Simulation summary

orthorhombic Mg₃Hg₂Sn in Pmma, No. 51, wavelength: 250, thickness: 10 / PBEsol / smallest principal value of ħω_p 7.15 eV / middle principal plasma frequency normalised by the highest 0.83 / optical reflectivity at a wavelength of 250 nm 80 % / plasmonic quality factor −ε_1/ε_2 at 250 nm 3.09 / L* 88 / CIELAB red–green component 7
hexagonal ScAlB₄ in P6/mmm, No. 191 / r2SCAN / smallest principal value of ħω_p 5.15 eV / flat-surface solar absorptance 48 % / plasmonic quality factor −ε_1/ε_2 at 555 nm 0.00 / optical reflectivity at a wavelength of 555 nm 22 % / visible light transmission (VLT) at 10 nm film thickness 61 % / polarization-dependent reflectance difference (555 nm) 9 points
tetragonal BaZnSb₈ in P4/nmm, No. 129, wavelength: 633, thickness: 10 / PBEsol / smallest principal value of ħω_p 1.34 eV / middle principal plasma frequency normalised by the highest 1 / optical reflectivity at a wavelength of 633 nm 90 % / plasmonic quality factor −ε_1/ε_2 at 633 nm 3.25 / L* 94 / CIELAB red–green component 0.00
CaRu2P2 in I4/mmm, wavelength: 633, thickness: 10 / r2SCAN / smallest principal value of ħω_p 3.85 eV / optical reflectivity at a wavelength of 633 nm 44 % / plasmonic quality factor −ε_1/ε_2 at 633 nm 0.00 / L* 73 / CIELAB red–green component -2 / CIELAB b* 1